Computed values

formula; symmetry; functional; remark; formation energy [eV/atom]
CaAl3Zn; I4mm; BEEF-vdW; -; -0.25
RbTlGeCl5Br; Imm2; PET-OMAD-S (machine-learned potential); -; -1.17
Zr5NbAu2; P-4m2; PET-OMat-S (machine-learned potential); -; -0.31
W2SnSeS4Te; Cm; r²SCAN+rVV10; -; -0.46
HfV3Pt4; I4mm; OFR2; -; -0.51
MgTiF6; C2/m; DFT (r2SCAN); -; -3.77
Lu3AgO6; P2/m; hybrid DFT (HSE06); doubtful: it includes the strain energy of another functional's geometry; -2.66
Rb2SBr6; Fm-3m; DFT-PBEsol; -; -1.00
NaLaIn2Cl6; R3; r²SCAN+rVV10; -; -1.91
TaMoCoPt; Pmmm; DFT-PBEsol; -; -0.32
FrK2I2Cl; Cm; DFT (r2SCAN); -; -1.92
TaCuSe2; P63mc; PET-OMat-S (machine-learned potential); -; -0.48